We ran DFT-PBE on a sheet of MoS2 (remark: without LO-TO splitting) and found that its highest zone-center phonon frequency is 459 cm⁻¹.